DFT results

[r2SCAN+rVV10 with HSE06 band edges] BN(0001) [P63/mmc] grown on GaSb(110) [F-43m]: VBO (film relative to the substrate) = -2.12 eV, CBO (film relative to the substrate) = 2.78 eV
[r2SCAN+rVV10 with HSE06 band edges] PbZrO3(001) [Pbam] grown on Ga2O3(100) [C2/m]: VBO (film relative to the substrate) = 1.26 eV, CBO (film relative to the substrate) = 0.628 eV